Computed values

crystal; symmetry; case; theory; energy of cleavage [J/m²]
cadmium iodide CdI₂; R-3m, no. 166; sheet, 4L; r2SCAN+D3(BJ); 0.21